Calculated properties

crystal; system; method; remark; ⁷¹Ga quadrupolar coupling constant C_Q [MHz]
amorphous InGaZnO4 quenched at 270 K/ps; "Ga atom (bonded to 5 O; to 4 O without the defect; 3.68 Å from the defect) at interstitial H (charge -1; as H on metal; nearest metals Zn at 1.7 Å, In at 1.8 Å, Zn at 2.9 Å, Ga at 3.2 Å and In at 3.4 Å)"; LAK on r²SCAN geometries; "such values missed their lab check; a learned potential made the glass; usually not the lowest form at this charge; includes a lasting rearrangement of the glass"; 16.2